Computed values

MACE-MPA-0 (machine-learned potential) run on ScGa2YN4 [Cmmm] finished: formation energy = -0.80 eV atom⁻¹
r²SCAN run on Ru3Ag [P4/mmm] finished: stiffness matrix element C13 = 175.2 GPa, stiffness matrix element C33 = 292.6 GPa, stiffness matrix element C44 = 123.7 GPa, directionally averaged bare plasma frequency = 6.930 eV, bare in-plane plasma frequency ωp,ab = 7.728 eV, Drude plasma frequency for light polarized along c = 4.965 eV
EAM (force field) run on Mo₃Al [Pm-3m] (remark: without LO-TO splitting) finished: highest optical phonon frequency at Γ = 240 cm^-1
PBE run on AlBAs₂ [R3m] finished: calculated minimum direct band gap = 0.441 eV
PBEsol run on LiInO2 [I41/amd] finished: GH = 56.51 GPa, Young's modulus E in the Hill approximation = 143.0 GPa, stiffness matrix element C11 = 214.7 GPa, stiffness matrix element C12 = 123.2 GPa, stiffness matrix element C13 = 71.29 GPa
PET-OMAD-S (machine-learned potential) run on HgMg2S3 [P3m1] finished: stiffness matrix element C44 = 14.62 GPa, Poisson's ratio (Hill) = 0.371, isotropic aggregate VP = 4.376 km s⁻¹, vt (polycrystal) = 1.982 km s⁻¹, Debye temperature derived from elastic moduli = 232.5 K
Stillinger-Weber (force field) run on GaN, (0001)-plane biaxial strain: -0.75% finished: ΔE vs. the undeformed cell = 1.663 meV atom⁻¹, average in-plane normal stress (+ tensile, − compressive) = -3.113 GPa
PBEsol run on Mg₃ZnS₄ [P-43m] finished: vt (polycrystal) = 2.866 km s⁻¹, Debye temperature derived from elastic moduli = 344.0 K